Calculated properties

Task: estimate the r2SCAN+rVV10 result for PbMgSn2Cl8 in P2/m.
Answer: computed band gap E$_g$ 3.13 eV

Task: estimate the r2SCAN result for MnFeGa in P63/mmc.
Answer: local magnetic moment on Mn 3.49 Bohr magnetons, local magnetic moment on Fe 2.65 Bohr magnetons and local magnetic moment on Ga -0.11 Bohr magnetons